Computed values

Cr2Tl2AsS6 in C2/m by r²SCAN -> abs(m_spin) on Cr (SOC) 2.65 Bohr magnetons
FeCd2BiO6 in P21/c by r2SCAN+U -> maximum spin moment within an atomic sphere 3.98 Bohr magnetons, ΔE (lowest non-altermagnetic order minus lowest altermagnetic order) -8.7 meV per magnetic atom